Calculated properties

Crystal; System; Functional; Remark; Nuclear quadrupole coupling constant C_Q of ¹⁷O [MHz]
amorphous InGaZnO4 (cooled at 3 K/ps); O atom (bonded to 1 In and 2 Ga at 1.83 to 2.11 Å), defect-free, quenched sample 8; r²SCAN with semicore states; "such values missed their lab check; a learned potential made the glass; the sign means little, as η is near 1"; -3.99